Calculated properties

[hybrid DFT (HSE06)] Mn-substituted m-phase Hf0.5Zr0.5O2 (P21/c) with a Mn cation fraction of 3.12% and a compensating O-vacancy fraction of 1.56%, stress-free, Zr16Hf15MnO63 SQS supercell, one configuration (remark: not checked against measurements): pseudocubic short-axis length = 5.143 Å, intermediate axis length of the pseudocubic unit cell = 5.183 Å, longest pseudocubic lattice constant = 5.313 Å
[hybrid DFT (HSE06)] Ce-substituted ZrO2 (monoclinic, P21/c) with a Ce cation fraction of 12.5%, stress-free, Zr28Ce4O64 SQS supercell, one configuration (remark: not checked against measurements): pseudocubic short-axis length = 5.208 Å, intermediate axis length of the pseudocubic unit cell = 5.219 Å, longest pseudocubic lattice constant = 5.384 Å
[DFT (LDA)] antipolar orthorhombic (Pbca) ZrO2 with C on 12.5% of the cation sites, stress-free, one quasi-random Zr28C4O64 cell (remark: not checked against measurements): pseudocubic short-axis length = 4.980 Å, intermediate axis length of the pseudocubic unit cell = 5.069 Å, longest pseudocubic lattice constant = 5.233 Å
[DFT (PBEsol)] tetragonal (P42/nmc) HfO2:Pb with Pb at a cation-site fraction of 3.12% and compensating V_O at an O-site fraction of 1.56%, stress-free, Hf31PbO63 SQS supercell, one configuration (remark: not checked against measurements; the tetragonal cell is distorted, and is tetragonal only on average): pseudocubic short-axis length = 5.076 Å, intermediate axis length of the pseudocubic unit cell = 5.088 Å, longest pseudocubic lattice constant = 5.145 Å
[DFT (r2SCAN)] Si-substituted HfO2 (monoclinic, P21/c) with a Si cation fraction of 9.38%, stress-free, Hf29Si3O64 SQS supercell, one configuration (remark: not checked against measurements; the monoclinic phase is strongly distorted): pseudocubic short-axis length = 5.066 Å, intermediate axis length of the pseudocubic unit cell = 5.076 Å, longest pseudocubic lattice constant = 5.354 Å
[DFT (LDA)] P21/c monoclinic phase of HfO2 with Sc dopants on 12.5% of cation sites and Nb co-dopants on 12.5%, stress-free, Hf24Sc4Nb4O64 SQS supercell, one configuration (remark: not checked against measurements): pseudocubic short-axis length = 5.024 Å, intermediate axis length of the pseudocubic unit cell = 5.121 Å, longest pseudocubic lattice constant = 5.191 Å
[r2SCAN+rVV10] Ta,N-codoped t-HfO2 (P42/nmc) with 3.12% Ta on the cation sublattice and 1.56% N on the anion sublattice, stress-free, Hf31TaO63N SQS supercell, one configuration (remark: not checked against measurements; the tetragonal cell is distorted, and is tetragonal only on average; the atoms moved further after the cell was relaxed, which leaves some stress): pseudocubic short-axis length = 5.050 Å, intermediate axis length of the pseudocubic unit cell = 5.066 Å, longest pseudocubic lattice constant = 5.192 Å
[r2SCAN+rVV10] magnesium-doped ZrO2 in the polar Pca2_1 phase, Mg on 3.12% of cation sites with compensating V_O on 1.56% of O sites, epitaxially strained to the (111) plane of the polar phase at +2% biaxial strain, in its own lowest-energy orientation, single Zr31MgO63 SQS (remark: not checked against measurements): pseudocubic short-axis length = 5.103 Å, intermediate axis length of the pseudocubic unit cell = 5.121 Å, longest pseudocubic lattice constant = 5.311 Å